{"formula": "Ti2TeSe6", "sg": "C2/m, #12", "xc": "HSE12", "calculated smallest direct gap [eV]": 0.893}